Calculated properties

compound, symmetry, case, functional, remark, result, lab value
Rh2CoCu3O6, "P-3m1, no. 164", temperature: 300, HSE06 hybrid DFT, -, "maximum directional lattice thermal conductivity κ_lat at T = 300 K (BTE with HSE06 force constants) 97.86 W/(m·K); average isotopically pure lattice thermal conductivity at 300 K (BTE, HSE06) 89.83 W/(m·K); proportion of heat-carrying phonon scattering due to 4-phonon interactions at 300 K (Peierls-Boltzmann equation, HSE06 hybrid functional) 7.8 %; phonon mean free path at 50% cumulative lattice thermal conductivity at 300 K (BTE, HSE06) 145.7 nm; lattice thermal conductivity κa at 300 K (Boltzmann transport, HSE06 hybrid functional) 97.86 W/(m·K); κph,b (300 K, HSE06 BTE) 97.86 W/(m·K)", -
LiCu2TaS4, P-42m, temperature: 300, HSE06 hybrid DFT, -, "maximum directional lattice thermal conductivity κ_lat at T = 300 K (BTE with HSE06 force constants) 5.46 W/(m·K); average isotopically pure lattice thermal conductivity at 300 K (BTE, HSE06) 4.30 W/(m·K); proportion of heat-carrying phonon scattering due to 4-phonon interactions at 300 K (Peierls-Boltzmann equation, HSE06 hybrid functional) 11.9 %; phonon mean free path at 50% cumulative lattice thermal conductivity at 300 K (BTE, HSE06) 97.0 nm; lattice thermal conductivity κa at 300 K (Boltzmann transport, HSE06 hybrid functional) 5.46 W/(m·K); κph,b (300 K, HSE06 BTE) 5.46 W/(m·K)", -
V2AgKTe2O12, "Cm, no. 8", -, HSE06 hybrid DFT, -, maximum directional lattice thermal conductivity κ_lat at T = 300 K (BTE with HSE06 force constants) 2.03 W/(m·K), -
Al6Pb4O12Te, "I-43m, no. 217", temperature: 300, HSE06 hybrid DFT, -, "maximum directional lattice thermal conductivity κ_lat at T = 300 K (BTE with HSE06 force constants) 1.38 W/(m·K); average isotopically pure lattice thermal conductivity at 300 K (BTE, HSE06) 1.41 W/(m·K); proportion of heat-carrying phonon scattering due to 4-phonon interactions at 300 K (Peierls-Boltzmann equation, HSE06 hybrid functional) 18.3 %; phonon mean free path at 50% cumulative lattice thermal conductivity at 300 K (BTE, HSE06) 1.8 nm; lattice thermal conductivity κa at 300 K (Boltzmann transport, HSE06 hybrid functional) 1.38 W/(m·K); κph,b (300 K, HSE06 BTE) 1.38 W/(m·K)", -
InCuSeS, "I212121, no. 24", -, HSE06 hybrid DFT, -, maximum directional lattice thermal conductivity κ_lat at T = 300 K (BTE with HSE06 force constants) 5.77 W/(m·K), -
CuIn5S8, F-43m, temperature: 300, HSE06 hybrid DFT, -, "maximum directional lattice thermal conductivity κ_lat at T = 300 K (BTE with HSE06 force constants) 2.81 W/(m·K); average isotopically pure lattice thermal conductivity at 300 K (BTE, HSE06) 2.81 W/(m·K); Γ_4ph/Γ_total of heat-carrying phonons (HSE06, 300 K) 11 %; phonon mean free path at 50% cumulative lattice thermal conductivity at 300 K (BTE, HSE06) 57.6 nm; lattice thermal conductivity κa at 300 K (Boltzmann transport, HSE06 hybrid functional) 2.81 W/(m·K); κph,b (300 K, HSE06 BTE) 2.81 W/(m·K)", -
BS, "C2/m, no. 12", temperature: 300, HSE06+D3, -, "maximum directional lattice thermal conductivity κ_lat at T = 300 K (BTE with HSE06 force constants) 262.94 W/(m·K); average isotopically pure lattice thermal conductivity at 300 K (BTE, HSE06) 141.66 W/(m·K); proportion of heat-carrying phonon scattering due to 4-phonon interactions at 300 K (Peierls-Boltzmann equation, HSE06 hybrid functional) 1.6 %; phonon mean free path at 50% cumulative lattice thermal conductivity at 300 K (BTE, HSE06) 285.5 nm; lattice thermal conductivity κa at 300 K (Boltzmann transport, HSE06 hybrid functional) 26.49 W/(m·K); κph,b (300 K, HSE06 BTE) 262.94 W/(m·K)", -
Ir2Sr3O8, "P-6, no. 174", temperature: 300, HSE06 hybrid DFT, without scattering by spins, "maximum directional lattice thermal conductivity κ_lat at T = 300 K (BTE with HSE06 force constants) 11.47 W/(m·K); average isotopically pure lattice thermal conductivity at 300 K (BTE, HSE06) 5.99 W/(m·K); lattice thermal conductivity κa at 300 K (Boltzmann transport, HSE06 hybrid functional) 3.04 W/(m·K); κph,b (300 K, HSE06 BTE) 3.04 W/(m·K); component of the lattice thermal conductivity tensor along c at 300 K (DFT-HSE06, BTE) 11.47 W/(m·K)", -
cristobalite-type BAsO4, "I-4, no. 82", temperature: 300, HSE06 hybrid DFT, -, "maximum directional lattice thermal conductivity κ_lat at T = 300 K (BTE with HSE06 force constants) 45.64 W/(m·K); average isotopically pure lattice thermal conductivity at 300 K (BTE, HSE06) 42.43 W/(m·K); proportion of heat-carrying phonon scattering due to 4-phonon interactions at 300 K (Peierls-Boltzmann equation, HSE06 hybrid functional) 13.0 %; phonon mean free path at 50% cumulative lattice thermal conductivity at 300 K (BTE, HSE06) 82.1 nm; lattice thermal conductivity κa at 300 K (Boltzmann transport, HSE06 hybrid functional) 45.64 W/(m·K); κph,b (300 K, HSE06 BTE) 45.64 W/(m·K)", -
VCuAgO4, "Pnma, no. 62", temperature: 300, HSE06 hybrid DFT, without scattering by spins, "maximum directional lattice thermal conductivity κ_lat at T = 300 K (BTE with HSE06 force constants) 1.68 W/(m·K); average isotopically pure lattice thermal conductivity at 300 K (BTE, HSE06) 1.55 W/(m·K); lattice thermal conductivity κa at 300 K (Boltzmann transport, HSE06 hybrid functional) 1.64 W/(m·K); κph,b (300 K, HSE06 BTE) 1.68 W/(m·K); component of the lattice thermal conductivity tensor along c at 300 K (DFT-HSE06, BTE) 1.29 W/(m·K)", -
IrVB2O6, "R-3, no. 148", "temperature: 300, grain: 50", HSE06 hybrid DFT, without scattering by spins, "maximum directional lattice thermal conductivity κ_lat at T = 300 K (BTE with HSE06 force constants) 46.88 W/(m·K); average isotopically pure lattice thermal conductivity at 300 K (BTE, HSE06) 41.79 W/(m·K); lattice thermal conductivity κa at 300 K (Boltzmann transport, HSE06 hybrid functional) 46.88 W/(m·K); κph,b (300 K, HSE06 BTE) 46.88 W/(m·K); component of the lattice thermal conductivity tensor along c at 300 K (DFT-HSE06, BTE) 29.92 W/(m·K)", -
ZnO, F-43m, "temperature: 300, grain: 1000", HSE06 hybrid DFT, -, "maximum directional lattice thermal conductivity κ_lat at T = 300 K (BTE with HSE06 force constants) 59.81 W/(m·K); average isotopically pure lattice thermal conductivity at 300 K (BTE, HSE06) 67.14 W/(m·K); proportion of heat-carrying phonon scattering due to 4-phonon interactions at 300 K (Peierls-Boltzmann equation, HSE06 hybrid functional) 11.3 %; phonon mean free path at 50% cumulative lattice thermal conductivity at 300 K (BTE, HSE06) 153.1 nm; lattice thermal conductivity κa at 300 K (Boltzmann transport, HSE06 hybrid functional) 59.81 W/(m·K); κph,b (300 K, HSE06 BTE) 59.81 W/(m·K)", "ZnO (wurtzite, P63mc): thermal conductivity = 60 W/(m K) (in the basal plane)"